When a surface Pt atom (bonded to 9 Pt, and to O of the adsorbate; level with the adsorbate-free surface's top heavy atom; one of 2 alike) beside the adsorbed product of the step OMe* → H2C=O* + H* (earlier: OMe is adsorbed alone) on bare Pt(111) (coverage 0.94 per nm²) is calculated with r²SCAN ΔSCF on r²SCAN+rVV10 geometries (remark: the program warned about the relaxation's electronic state; the product may have lower forms), the core-level Pt 4f7/2 binding energy (from the Fermi level, calibrated to one measured line) is 71.08 eV, the core-level Pt 4f7/2 binding-energy shift (relative to the substrate's own line) is 0.02 eV, the initial-state part of the Pt 4f7/2 shift (relative to the substrate's own line) is -0.05 eV and the final-state (screening) part of the Pt 4f7/2 shift (relative to the substrate's own line) is 0.07 eV.